| compound | case | functional | remark | core-level C 1s binding energy (from the vacuum level of the adsorbate-free surface, calibrated to one measured line) [eV] |
|---|---|---|---|---|
| hydroxylated α-cristobalite SiO₂(101) (single silanols, 4.9 OH/nm²) | C atom (bonded to 3 H and C; one of 6 alike) of intact adsorbed Al(OiPr)3, coverage 0.61 per nm² | HSE06 ΔSCF on r2SCAN+rVV10 geometries | its lab check passed, but had no case like this | 289.80 |